alpha-As2Te3 in C2/m, H on Te's site, on the 4i site with 3 As neighbours at a mean 2.80 Å by r2SCAN+rVV10 with HSE06 band edges (remark: a lower state may be missing; this method missed its lab check on levels) → zero-phonon line (ZPL) for hole capture at q = -1 0.54 eV, Franck–Condon shift for hole capture at charge -1 0.17 eV, mean energy of the phonons coupled to hole capture by a centre of charge -1 21 meV, classical hole capture barrier from the configuration coordinate diagram (initial charge -1) 0.20 eV, PL band width W(300 K) for hole capture by the -1 state 0.23 eV
β-silicon nitride, Br-on-N substitution, on the 2c site with 3 Si neighbours at a mean 1.73 Å by HSE06 hybrid DFT → zero-phonon line (ZPL) for hole capture at q = 0 3.02 eV, Franck–Condon shift for hole capture at charge 0 1.13 eV, mean energy of the phonons coupled to hole capture by a centre of charge 0 74 meV, Huang–Rhys factor S (lower bound, hole capture, q = 0) 15.2, classical hole capture barrier from the configuration coordinate diagram (initial charge 0) 0.79 eV, photoluminescence peak energy for radiative recombination of a valence-band hole with the defect in charge state 0 1.89 eV
zinc blende gallium phosphide in F-43m, #216, Ge-on-P substitution by HSE06 hybrid DFT (remark: not checked against measurements) → ZPL energy for electron capture by the 0 charge state 1.86 eV, Franck–Condon relaxation energy on electron trapping by the 0 charge state 0.25 eV, average phonon energy for electron capture in charge state 0 33 meV, HR factor S, lower limit (e⁻ capture, charge state 0) 7.8, classical nonradiative multiphonon (NMP) barrier for electron capture in charge state 0 2.54 eV, peak emission energy E_em for electron capture at charge 0 (if radiative) 1.60 eV
LiNbO3-type lithium tantalate, As at an interstitial site by r2SCAN with HSE06 band edges (remark: a lower state may be missing; an unsure finite-size correction) → zero-phonon line (ZPL) for hole capture at q = +4 2.93 eV, Franck–Condon shift for hole capture at charge +4 1.51 eV, PL band width W(300 K) for hole capture by the +4 state 0.83 eV
zinc blende aluminum arsenide in F-43m, #216, W at an interstitial site by r2SCAN with HSE06 band edges (remark: a lower state may be missing) → zero-phonon line (ZPL) for hole capture at q = 0 1.13 eV, Franck–Condon shift for hole capture at charge 0 0.19 eV, mean energy of the phonons coupled to hole capture by a centre of charge 0 36 meV, Huang–Rhys factor S (lower bound, hole capture, q = 0) 5.2, classical hole capture barrier from the configuration coordinate diagram (initial charge 0) 1.17 eV, PL band width W(300 K) for hole capture by the 0 state 0.25 eV
YAG (YAG), W-on-Y substitution by r2SCAN with HSE06 band edges → ZPL energy for electron capture by the +2 charge state 3.30 eV, Franck–Condon relaxation energy on electron trapping by the +2 charge state 1.20 eV, average phonon energy for electron capture in charge state +2 69 meV, HR factor S, lower limit (e⁻ capture, charge state +2) 17.5, classical nonradiative multiphonon (NMP) barrier for electron capture in charge state +2 0.92 eV, photoluminescence linewidth at 300 K for recombination of a conduction-band electron with the defect in charge state +2 0.72 eV
Al7InN8 in Cm, #8, Au-on-Al substitution, an ordered alloy, on the 4b site with 4 N neighbours at a mean 1.90 Å by r2SCAN with HSE06 band edges (remark: a lower state may be missing) → ZPL energy for electron capture by the 0 charge state 2.64 eV, Franck–Condon relaxation energy on electron trapping by the 0 charge state 0.51 eV, average phonon energy for electron capture in charge state 0 73 meV, HR factor S, lower limit (e⁻ capture, charge state 0) 6.9, classical nonradiative multiphonon (NMP) barrier for electron capture in charge state 0 2.26 eV, photoluminescence linewidth at 300 K for recombination of a conduction-band electron with the defect in charge state 0 0.48 eV
rutile GeO2 in P42/mnm, Si on Ge's site by DD-RSH-CAM → ZPL energy for electron capture by the +1 charge state 4.18 eV, Franck–Condon relaxation energy on electron trapping by the +1 charge state 1.51 eV, average phonon energy for electron capture in charge state +1 68 meV, HR factor S, lower limit (e⁻ capture, charge state +1) 22.0, classical nonradiative multiphonon (NMP) barrier for electron capture in charge state +1 1.19 eV, peak emission energy E_em for electron capture at charge +1 (if radiative) 2.67 eV
Al7BN8 in Cm, vanadium (V, which isn't a vacancy) on Al's site, an ordered alloy, on the 4b site with 4 N neighbours at a mean 1.90 Å by r2SCAN with HSE06 band edges (remark: this method missed its lab check on levels) → zero-phonon line (ZPL) for hole capture at q = 0 2.59 eV, Franck–Condon shift for hole capture at charge 0 0.80 eV, mean energy of the phonons coupled to hole capture by a centre of charge 0 84 meV, Huang–Rhys factor S (lower bound, hole capture, q = 0) 9.5, classical hole capture barrier from the configuration coordinate diagram (initial charge 0) 1.00 eV, PL band width W(300 K) for hole capture by the 0 state 0.64 eV
ferroelectric LiNbO3 in R3c, interstitial Zn by r2SCAN with HSE06 band edges + a polaron self-interaction correction (remark: a lower state may be missing; the guest may have taken a host atom's site) → zero-phonon line (ZPL) for hole capture at q = +1 4.42 eV, Franck–Condon shift for hole capture at charge +1 0.59 eV, mean energy of the phonons coupled to hole capture by a centre of charge +1 79 meV, Huang–Rhys factor S (lower bound, hole capture, q = +1) 7.4, classical hole capture barrier from the configuration coordinate diagram (initial charge +1) 6.23 eV, PL band width W(300 K) for hole capture by the +1 state 0.53 eV
zinc-blende ZnSe in F-43m, W on Zn's site by HSE06 hybrid DFT → ZPL energy for electron capture by the +2 charge state 1.28 eV, Franck–Condon relaxation energy on electron trapping by the +2 charge state 0.38 eV, average phonon energy for electron capture in charge state +2 22 meV, HR factor S, lower limit (e⁻ capture, charge state +2) 17.0, classical nonradiative multiphonon (NMP) barrier for electron capture in charge state +2 0.55 eV, peak emission energy E_em for electron capture at charge +2 (if radiative) 0.91 eV
zinc blende ZnTe, Si at an interstitial site by r2SCAN+rVV10 with HSE06 band edges (remark: a lower state may be missing) → zero-phonon line (ZPL) for hole capture at q = +1 1.18 eV, Franck–Condon shift for hole capture at charge +1 0.32 eV, mean energy of the phonons coupled to hole capture by a centre of charge +1 16 meV, Huang–Rhys factor S (lower bound, hole capture, q = +1) 19.4, classical hole capture barrier from the configuration coordinate diagram (initial charge +1) 0.59 eV, PL band width W(300 K) for hole capture by the +1 state 0.31 eV
HZO in P-1, #2, As-on-Hf substitution, an ordered alloy by r2SCAN with HSE06 band edges (remark: this method missed its lab check on levels) → ZPL energy for electron capture by the +1 charge state 2.72 eV, Franck–Condon relaxation energy on electron trapping by the +1 charge state 1.79 eV, average phonon energy for electron capture in charge state +1 49 meV, HR factor S, lower limit (e⁻ capture, charge state +1) 36.4, classical nonradiative multiphonon (NMP) barrier for electron capture in charge state +1 0.12 eV, photoluminescence linewidth at 300 K for recombination of a conduction-band electron with the defect in charge state +1 0.81 eV
BN in F-43m, Na on B's site by HSE06 hybrid DFT → ZPL energy for electron capture by the -1 charge state 3.50 eV, Franck–Condon relaxation energy on electron trapping by the -1 charge state 0.60 eV, average phonon energy for electron capture in charge state -1 131 meV, HR factor S, lower limit (e⁻ capture, charge state -1) 4.6, classical nonradiative multiphonon (NMP) barrier for electron capture in charge state -1 3.47 eV, peak emission energy E_em for electron capture at charge -1 (if radiative) 2.89 eV
carbon in Fd-3m, #227, substitutional Cd by DD-RSH-CAM → ZPL energy for electron capture by the 0 charge state 2.84 eV, Franck–Condon relaxation energy on electron trapping by the 0 charge state 0.09 eV, average phonon energy for electron capture in charge state 0 120 meV, HR factor S, lower limit (e⁻ capture, charge state 0) 0.8, classical nonradiative multiphonon (NMP) barrier for electron capture in charge state 0 19.95 eV, peak emission energy E_em for electron capture at charge 0 (if radiative) 2.75 eV
Si2ON2 in Cmc21, Pt on Si's site by HSE06 hybrid DFT → zero-phonon line (ZPL) for hole capture at q = -2 4.00 eV, Franck–Condon shift for hole capture at charge -2 1.06 eV, mean energy of the phonons coupled to hole capture by a centre of charge -2 71 meV, Huang–Rhys factor S (lower bound, hole capture, q = -2) 14.9, classical hole capture barrier from the configuration coordinate diagram (initial charge -2) 2.02 eV, photoluminescence peak energy for radiative recombination of a valence-band hole with the defect in charge state -2 2.93 eV
rhombohedral BaTiO3 in R3m, Sr on Ti's site by DD-RSH-CAM (remark: may be too deep) → ZPL energy for electron capture by the -1 charge state 3.88 eV, Franck–Condon relaxation energy on electron trapping by the -1 charge state 1.38 eV, average phonon energy for electron capture in charge state -1 53 meV, HR factor S, lower limit (e⁻ capture, charge state -1) 26.3, classical nonradiative multiphonon (NMP) barrier for electron capture in charge state -1 1.12 eV, peak emission energy E_em for electron capture at charge -1 (if radiative) 2.49 eV
cuprite (cuprous oxide), Ga-on-Cu substitution by HSE06 hybrid DFT → ZPL energy for electron capture by the +1 charge state 1.27 eV, Franck–Condon relaxation energy on electron trapping by the +1 charge state 0.20 eV, average phonon energy for electron capture in charge state +1 53 meV, HR factor S, lower limit (e⁻ capture, charge state +1) 3.7, classical nonradiative multiphonon (NMP) barrier for electron capture in charge state +1 1.46 eV, peak emission energy E_em for electron capture at charge +1 (if radiative) 1.07 eV
indium gallium zinc oxide in R3m, #160, Au-on-Zn substitution by r2SCAN with HSE06 band edges (remark: this method missed its lab check on levels) → zero-phonon line (ZPL) for hole capture at q = 0 2.04 eV, Franck–Condon shift for hole capture at charge 0 0.97 eV, mean energy of the phonons coupled to hole capture by a centre of charge 0 48 meV, Huang–Rhys factor S (lower bound, hole capture, q = 0) 20.2, classical hole capture barrier from the configuration coordinate diagram (initial charge 0) 0.30 eV, PL band width W(300 K) for hole capture by the 0 state 0.59 eV
monoclinic hafnium oxide in P21/c, #14, Ag at an interstitial site by r2SCAN with HSE06 band edges (remark: a lower state may be missing; the carriers may be the host's own) → ZPL energy for electron capture by the +2 charge state 4.08 eV, Franck–Condon relaxation energy on electron trapping by the +2 charge state 1.33 eV, average phonon energy for electron capture in charge state +2 56 meV, classical nonradiative multiphonon (NMP) barrier for electron capture in charge state +2 1.42 eV, photoluminescence linewidth at 300 K for recombination of a conduction-band electron with the defect in charge state +2 0.72 eV
rhombohedral antimony telluride in R-3m, #166, C-on-Sb substitution by HSE06 hybrid DFT (remark: an unsure finite-size correction; a charge may not be stable; this method missed its lab check on levels) → zero-phonon line (ZPL) for hole capture at q = -1 0.25 eV, Franck–Condon shift for hole capture at charge -1 0.09 eV
zinc blende silicon carbide, Re-on-C substitution by DD-RSH-CAM → ZPL energy for electron capture by the +2 charge state 1.59 eV, Franck–Condon relaxation energy on electron trapping by the +2 charge state 0.30 eV, average phonon energy for electron capture in charge state +2 75 meV, HR factor S, lower limit (e⁻ capture, charge state +2) 4.1, classical nonradiative multiphonon (NMP) barrier for electron capture in charge state +2 1.38 eV, peak emission energy E_em for electron capture at charge +2 (if radiative) 1.29 eV
cubic Sc2O3 in Ia-3, F on O's site by HSE06 hybrid DFT (remark: a charge may not be stable; this method missed its lab check on levels) → zero-phonon line (ZPL) for hole capture at q = 0 5.38 eV, Franck–Condon shift for hole capture at charge 0 1.18 eV, mean energy of the phonons coupled to hole capture by a centre of charge 0 61 meV, Huang–Rhys factor S (lower bound, hole capture, q = 0) 19.2, classical hole capture barrier from the configuration coordinate diagram (initial charge 0) 3.76 eV, photoluminescence peak energy for radiative recombination of a valence-band hole with the defect in charge state 0 4.21 eV
GeSi3 in P-4m2, #115, Au-on-Si substitution, an ordered alloy, on the 2g site with 2 Si + 2 Ge neighbours at a mean 2.38 Å by r2SCAN with HSE06 band edges (remark: this method missed its lab check on levels) → ZPL energy for electron capture by the +1 charge state 0.64 eV, Franck–Condon relaxation energy on electron trapping by the +1 charge state 0.07 eV, photoluminescence linewidth at 300 K for recombination of a conduction-band electron with the defect in charge state +1 0.15 eV
tungstenite (tungsten disulfide) in P63/mmc, #194, In-on-W substitution by DD-RSH-CAM (remark: this method missed its lab check on levels) → ZPL energy for electron capture by the 0 charge state 1.20 eV, Franck–Condon relaxation energy on electron trapping by the 0 charge state 0.06 eV, peak emission energy E_em for electron capture at charge 0 (if radiative) 1.14 eV, photoluminescence linewidth at 300 K for recombination of a conduction-band electron with the defect in charge state 0 0.13 eV
wurtzite aluminum nitride in P63mc, #186, Pt-on-Al substitution by HSE06 hybrid DFT → zero-phonon line (ZPL) for hole capture at q = -1 2.82 eV, Franck–Condon shift for hole capture at charge -1 0.62 eV, mean energy of the phonons coupled to hole capture by a centre of charge -1 73 meV, Huang–Rhys factor S (lower bound, hole capture, q = -1) 8.5, classical hole capture barrier from the configuration coordinate diagram (initial charge -1) 1.98 eV, photoluminescence peak energy for radiative recombination of a valence-band hole with the defect in charge state -1 2.21 eV
monoclinic ZrO2 in P21/c, B on Zr's site by DD-RSH-CAM (remark: this method missed its lab check on levels) → ZPL energy for electron capture by the 0 charge state 4.54 eV, Franck–Condon relaxation energy on electron trapping by the 0 charge state 1.50 eV, average phonon energy for electron capture in charge state 0 61 meV, HR factor S, lower limit (e⁻ capture, charge state 0) 24.5, classical nonradiative multiphonon (NMP) barrier for electron capture in charge state 0 1.55 eV, peak emission energy E_em for electron capture at charge 0 (if radiative) 3.05 eV
α-quartz SiO2 in P3221, Se on O's site by DD-RSH-CAM → ZPL energy for electron capture by the +1 charge state 6.89 eV, Franck–Condon relaxation energy on electron trapping by the +1 charge state 1.06 eV, average phonon energy for electron capture in charge state +1 91 meV, HR factor S, lower limit (e⁻ capture, charge state +1) 11.7, classical nonradiative multiphonon (NMP) barrier for electron capture in charge state +1 8.00 eV, peak emission energy E_em for electron capture at charge +1 (if radiative) 5.83 eV
anatase titanium dioxide, Cu-on-Ti substitution by HSE06 hybrid DFT (remark: this method missed its lab check on levels) → ZPL energy for electron capture by the -1 charge state 2.10 eV, Franck–Condon relaxation energy on electron trapping by the -1 charge state 0.97 eV, average phonon energy for electron capture in charge state -1 76 meV, HR factor S, lower limit (e⁻ capture, charge state -1) 12.7, classical nonradiative multiphonon (NMP) barrier for electron capture in charge state -1 0.33 eV, peak emission energy E_em for electron capture at charge -1 (if radiative) 1.13 eV
diamond cubic silicon in Fd-3m, #227, substitutional Se by DD-RSH-CAM → ZPL energy for electron capture by the +2 charge state 0.65 eV
B20 ruthenium monosilicide, Ni at an interstitial site by DD-RSH-CAM (remark: an unsure finite-size correction; a lower state may be missing; this method missed its lab check on levels) → ZPL energy for electron capture by the +1 charge state 0.30 eV, Franck–Condon relaxation energy on electron trapping by the +1 charge state 0.06 eV, peak emission energy E_em for electron capture at charge +1 (if radiative) 0.24 eV, photoluminescence linewidth at 300 K for recombination of a conduction-band electron with the defect in charge state +1 0.13 eV
2H-molybdenum diselenide, Sn-on-Se substitution by HSE06 hybrid DFT → ZPL energy for electron capture by the 0 charge state 0.80 eV, Franck–Condon relaxation energy on electron trapping by the 0 charge state 0.13 eV, average phonon energy for electron capture in charge state 0 22 meV, HR factor S, lower limit (e⁻ capture, charge state 0) 5.7, classical nonradiative multiphonon (NMP) barrier for electron capture in charge state 0 0.89 eV, peak emission energy E_em for electron capture at charge 0 (if radiative) 0.67 eV